formula  case  functional  remark  energy of the transition state relative to the gas-phase reactant [eV]
surface reaction CH3CH2I_ads → CH2CH2I_ads + H_ads on Ru(0001) with 5.9 × 10¹⁴ cm⁻² of preadsorbed Cl  1.02 nm² cell  rev-vdW-DF2  this method missed its lab check on clean surfaces' barriers; the barrier may be too high, as the path starts above the reactants' lowest state; any barrier to entering the layer is left out  -0.05